Calculations on W2NbFeLi4O12 (P1) with r2SCAN+U yield an energy to create one oxygen vacancy on a crystal facet of 2.98 eV.
With r2SCAN+rVV10, we obtain for Ce4AsS3 (I4/mmm) a V/N of 25.1 Å³ per atom.
Calculations on Ba2CuO4 (I4/mmm) with r2SCAN+rVV10 yield a net magnetic moment μ of 0.00 μ_B/atom.
Calculations on Rh3Ca2Sb (R-3m) with r2SCAN yield a surface energy γ of the lowest-energy face in its most stable termination of 0.68 J/m2 and an electron work function for the energetically most favorable surface orientation and termination of 2.87 eV.
Calculations on cubic perovskite MgTlF3 with r2SCAN+rVV10 yield an E_f of -3.10 eV atom⁻¹.
Calculations on Zr2ScN3 (C2/m) with r2SCAN yield a V/N of 11.8 Å³ per atom.
Calculations on Cd2SnO4 (Pbam) with r2SCAN yield a calculated density of 7.62 g/cc, an energy relative to competing phases of -15 meV atom⁻¹ and an E_coh of 3.92 eV atom⁻¹.
Calculations on the (320) surface of CdBaGeTe4 (Ama2) with r2SCAN (remark: may be polar) yield a surface energy per unit area of 0.35 J/m2.
Calculations on Zr4PS5 (F222) with r2SCAN yield a calculated density of 4.44 g/cc, an energy relative to competing phases of 53 meV atom⁻¹, an E_coh of 5.82 eV atom⁻¹ and an electronic DOS g(E_F) of 0.48 per eV per atom.
Calculations on LaNiAs (P63/mmc) with r2SCAN+rVV10 yield a calculated density of 7.43 g/cc, an energy relative to competing phases of 36 meV atom⁻¹, an E_coh of 5.25 eV atom⁻¹ and an electronic DOS g(E_F) of 0.30 per eV per atom.
With r2SCAN, we obtain for the (001) surface of Cd3Sr5 (I4/mcm) (remark: on the Sr side of (001), next to Sr) a H2 dissociation barrier starting from the gas-phase molecule at the r2SCAN level of 0.131 eV.
With r2SCAN+rVV10, we obtain for Zr4GeTe5 (C2/m) a net magnetic moment μ of 0.00 μ_B/atom.
Calculations on the (112) surface of CuAu-ordered In0.5Ga0.5Sb with r2SCAN (remark: on (112), C next to Ga, O to Ga and Sb) yield an E_ads(dissociated CO2, adjacent fragments, r2SCAN) of 1.06 eV.
With r2SCAN+rVV10, we obtain for the (010) surface of SbAsS3 (P21/c) a surface energy per unit area of 0.19 J/m2.
Calculations on GaPdZr4 (I422) with r2SCAN yield a calculated density of 7.41 g/cc, an energy relative to competing phases of 23 meV atom⁻¹, an E_coh of 5.44 eV atom⁻¹ and an electronic DOS g(E_F) of 1.01 per eV per atom.
Calculations on Zn2SnSiN4 (Pmn21) with r2SCAN+rVV10 yield a V/N of 11.7 Å³ per atom.
With r2SCAN+rVV10, we obtain for C2H4O2SeS (Pc) a calculated density of 2.50 g/cc, an energy relative to competing phases of 319 meV atom⁻¹ and an E_coh of 3.95 eV atom⁻¹.
With r2SCAN, we obtain for CrHg8Cu8Ag8Ge7S32 (I-4) a shear modulus G of 21 GPa and a tensile modulus of 58 GPa.
With r2SCAN, we obtain for beta-VLi3O4 a depth of the hole polaron level of 1.79 eV and a STH binding energy of 0.622 eV.
With r2SCAN, we obtain for CoTaSi (Pnma) (remark: −2.00 eV on another face) an OH adsorption energy (r2SCAN) of -1.374 eV.
With r2SCAN, we obtain for the (110) surface of OsTcTa2 (Fm-3m) a surface energy per unit area of 2.67 J/m2.
With r2SCAN, we obtain for Ni3LaB (Imma) a calculated density of 7.55 g/cc, an energy relative to competing phases of -37 meV atom⁻¹, an E_coh of 5.25 eV atom⁻¹ and an electronic DOS g(E_F) of 0.52 per eV per atom.
With r2SCAN, we obtain for the (011) surface of B19 RhMo (Pmma) a surface energy per unit area of 2.68 J/m2.
Calculations on the (114) surface of TiW2Re (Immm) with PBEsol yield a surface energy per unit area of 3.62 J/m2.
With the study of a defect (r2SCAN+rVV10, against HSE06's band edges, with one trapped carrier's self-interaction removed), we obtain for Pb-site Li in beta-PbO a ΔE_f of the defect at midgap under optimal growth conditions for its formation of 0.61 eV.
Calculations on the (10-11) surface of Ga2Ir3La (P6/mmm) with r2SCAN yield a WF of 4.44 eV.
With r2SCAN, we obtain for the (121) surface of Cu4La3Ge4 (Immm) a WF of 3.55 eV.
With r2SCAN, we obtain for a neutral Sr vacancy defect in PdSrSi (P2_13) a vacancy-induced Δμ_tot of 0.00 Bohr magnetons.
As measured, CaTiO3 (Pnma) has a density of 4 g/cm³ (perovskite, approximate). With r2SCAN, we obtain for orthorhombic CaTiO3 (Pnma) a calculated density of 4.05 g/cc, an energy relative to competing phases of -32 meV atom⁻¹ and an E_coh of 6.51 eV atom⁻¹.
Calculations on InVTi2 (Cmcm) with r2SCAN+rVV10 yield an average surface energy of the equilibrium crystal shape of 1.95 J/m2, a percentage of total facet area from the dominant form in the equilibrium morphology of 25 %, a flatness of the crystal's equilibrium form of 1, an elongation of the Wulff shape of 1.07, a sphericity of the Wulff shape of 0.95 and a formation energy of a 5 nm nanoparticle of 0.094 eV atom⁻¹.
Calculations on NbB3 (C2/c) (face: (1 1 5)) with r2SCAN yield an average surface energy of the equilibrium crystal shape of 2.05 J/m2, a percentage of total facet area from the dominant form in the equilibrium morphology of 33 %, a flatness of the crystal's equilibrium form of 1.68, an elongation of the Wulff shape of 1.06, a sphericity of the Wulff shape of 0.88 and a formation energy of a 5 nm nanoparticle of -0.366 eV atom⁻¹.
With HSE06, we obtain for SmIO5 (C2/c) (remark: 4f levels left out) a theoretical band gap E_g of 3.18 eV.